Formula & Space group & Case & Method & Remark & Result \\
\hline
amorphous phase of In-Ga-Zn-O with 4:1:1 cation stoichiometry & - & Zn atom (bonded to 4 O; to 5 O without the defect; 1.90 Å from the defect) at an O vacancy (charge 0; the missing O was bonded to 3 In and 1 Zn; nearest metals Zn at 1.9 Å, In at 2.0 Å, In at 2.1 Å, In at 2.3 Å and In at 3.7 Å) & r²SCAN & not checked against measurements; a learned potential made the glass; it may ionize in a larger cell; with the core hole its sign may differ & Zn 1s binding energy shift without final-state effects, relative to the Zn average in the defect-free film 0.84 eV; initial-state contribution to the Zn 1s binding energy shift, referenced to the same atom with no defect present 0.33 eV \\
AlCl3 adsorbed on bare InP(110) & - & coverage 0.68 per nm², intact & HSE06-D3//r2SCAN+rVV10 & the same calculation in r2SCAN+rVV10 missed its lab check; counts from the monomer, though the vapour can be largely dimers & E_ad (negative values indicate attraction to the surface) -2.62 eV \\
Hf2Si2O5N2 glass & - & reaction Hf-N + H2O → Hf-OH + H-N of one molecule with one Hf-N bond, at one 2.08 Å bond picked as typical, with the attacked Hf bonded to 5 O and 2 N, and the leaving N to 1 Si and 2 Hf at angles of 106° and 122° to the bond & rev-vdW-DF2 on r2SCAN+rVV10 geometries & barely checked against measurements; a learned potential made the glass; other bonds change too; probably about 0.2 eV too low, to judge by coupled cluster on molecules; the search is unsure in glasses with a metal; includes the molecule's move from another atom, where it may react more easily; the attacked bond doesn't fully break & E_act with respect to the molecule's most favorable state next to the bond 1.61 eV \\
α-quartz SiO2(0001) with 9.7 F per nm² & - & etch step (*O)SiF3 + HCl(g) → *OH + SiClF3(g) (HCl breaking the last Si-O back bond; once the site has reacted with 1 HF), 1.44 nm² cell & transition-state theory on HSE06-D3(BJ)//r2SCAN+rVV10 with a CCSD(T) cluster correction & r2SCAN+rVV10 missed its lab check on barriers; a higher saddle may lie on the way & decadic logarithm of the barrier-crossing frequency per vacant site in s⁻¹ from the gas at 1 Torr and 25 °C -27.4; decadic logarithm of the barrier-crossing frequency per vacant site in s⁻¹ from the gas at 1 Torr and 250 °C -14.9; decadic logarithm of the barrier-crossing frequency per vacant site in s⁻¹ from the gas at 1 Torr and 600 °C -8.2; log10 of the rate constant in s⁻¹ for reaction from the adsorbed state at 25 °C -21.4; log10 of the rate constant in s⁻¹ for reaction from the adsorbed state at 250 °C -7.9 \\
amorphous phase of In-Ga-Zn-O with 1:1:2 cation stoichiometry & - & O atom (bonded to 1 In and 3 Zn; 3.79 Å from the defect) at an O vacancy holding one H (charge +1; as H on metal; the missing O was bonded to 1 In, 1 Ga and 2 Zn; nearest metals Zn at 1.9 Å, Ga at 1.9 Å, In at 2.2 Å, Zn at 2.4 Å and In at 3.4 Å) & r²SCAN & such values missed their lab check; a learned potential made the glass; the sign means little, as η is near 1 & C_Q(¹⁷O) -2.71 MHz; EFG asymmetry parameter η 0.92 \\
the reaction Ru(CH3NC(CH3)NCH2)(Me-amd)* → Ru(Me-amd)* + CH3NC(CH3)NCH2* on Al-terminated RuAl(100) & - & Me-amd: N,N'-dimethylacetamidinate & RPBE//rev-vdW-DF2 & the barrier may be far too high, as the path may not begin at the reactant's lowest pose & activation energy from the adsorbed reactant 0.92 eV \\
Ru atom inserted into amorphous Si3N4 & - & charge +4, Fermi level at mid-gap, mean over cells' lowest sites & DD-PBE0 on r2SCAN geometries & not checked against measurements; a learned potential made the glass; charge or spin leaves the guest in some cells; an electronic state is unsure; the guest binds to a flaw of the glass in some cells & insertion energy relative to an isolated Ru atom 2.27 eV \\
monoclinic HfO2 & P21/c & Pd on Hf's site, net spin 1 μB at charge +1 and 0 μB at charge 0 & DD-r2SCAN & such values missed their lab check & vertical transition energy for radiative electron capture, initial charge state +1 4.49 eV \\
the Ni vacancy on Al-terminated D513 Ni2Al3(10-10) & - & ideal cut, lowest-energy termination & RPBE + transition-state theory with r2SCAN vibrations & the same calculation in r2SCAN missed its lab check on pure metals' adatoms; its lowest form is Al vacancy plus Al on Ni's site; a lower path may exist & log10 of the [010]-direction defect diffusion coefficient in cm²/s at 300 °C -17.2 \\
the gas-phase dissociation Al(tBu)3 → Al(tBu)2 + tBu & - & - & r2SCAN-D4//ωB97X-D3(BJ) & not checked against measurements & ΔE_diss(0 K) 2.43 eV \\
Ru(0001) (clean surface) & - & reaction [C2H5S]* + HfCl4 → Cl* + [C2H5S]HfCl3 at a full inhibitor layer of diethyl disulfide (bound by Et2S2 → 2 C2H5S*; 2.5 per nm²), 1.57 nm² cell, gas at 10 Pa & transition-state theory on r2SCAN+rVV10 & not checked against measurements; no saddle was found; the products lie above the transition state; with estimated vibrations & log10(r_net / s⁻¹) per site at 150 °C, competing reactions neglected -9.1; log10(r_net / s⁻¹) per site at 250 °C, competing reactions neglected -6.2; log10(r_net / s⁻¹) per site at 350 °C, competing reactions neglected -4.3 \\
ferroelectric orthorhombic O2Zr & - & K_Zr & DD-RSH-CAM & this charge state isn't settled & shortest K–O bond length, q = -3 2.30 Å; K dopant offset from the lattice site at q = -3 0.10 Å \\
formation of TiBr3* and CH3C(CH2)CH3* from Ti(CH3C(CH2)CH3)Br3* on the Al-terminated (110) facet of γ-phase TiAl & - & - & harmonic transition-state theory on RPBE//rev-vdW-DF2 & may include the slab's own magnetism; the barrier may be far too high, as the path may not begin at the reactant's lowest pose; no saddle, as the path falls straight to the products & 200 °C forward rate constant, log10(k/s⁻¹) 13.0; 300 °C forward rate constant, log10(k/s⁻¹) 13.1; 400 °C forward rate constant, log10(k/s⁻¹) 13.1; log10 of the site-normalized backward rate constant in s⁻¹ at unit coverages, 300 °C 5.2 \\
a-Al2O3 (7.2 OH/nm²) & - & Mo(CO)6 adsorbed on a full inhibitor layer of butanoic acid (bound by nPrCOOH + OH* → C4H7O2* + H2O; 4.5 per nm²), less one molecule per cell,, 1.11 nm² cell, gas at 10 Pa & transition-state theory on HSE06-D3(BJ)//r2SCAN+rVV10 & not checked against measurements; one patch of a glass that a learned potential made; the reference layer relaxed to a lower form; the slab has a lower form; with estimated vibrations & log10 of the equilibrium site occupancy (fraction of sites) by the intact molecule at 250 °C, neglecting reactions -4.9 \\
clean (2×1)-reconstructed Si0.75Ge0.25(001) & - & reaction SiH3CH3(g) → SiH2CH3* + H* (dissociative adsorption) at the two atoms of one dimer (bare Si and bare Si), 2.41 nm² cell & transition-state theory on r2SCAN+rVV10 & this method missed its lab check on barriers; one random arrangement of the alloy & log10 of the number of barrier crossings per second per free site from the gas at 1 Torr, 400 °C 3.5; log10 of the number of barrier crossings per second per free site from the gas at 1 Torr, 600 °C 3.2; log10 of the number of barrier crossings per second per free site from the gas at 1 Torr, 800 °C 3.0; log10 of the number of barrier crossings per second per free site from the gas at 1 Torr, 1000 °C 2.9; log10 of the rate constant in s⁻¹ from the adsorbed state at 400 °C 9.4; log10 of the rate constant in s⁻¹ from the adsorbed state at 600 °C 10.0 \\
amorphous phase of In-Ga-Zn-O with 10:1:1 cation stoichiometry & - & In atom (bonded to 6 O; to 7 O without the defect; 2.63 Å from the defect) at an O vacancy holding one H (charge +1; as H on metal; the missing O was bonded to 4 In; nearest metals In at 2.0 Å, In at 2.3 Å, In at 2.6 Å, In at 2.7 Å and Ga at 3.4 Å) & HSE06 on r2SCAN geometries & such values missed their lab check, which had only other elements; a learned potential made the glass & ¹¹⁵In C_Q -162 MHz \\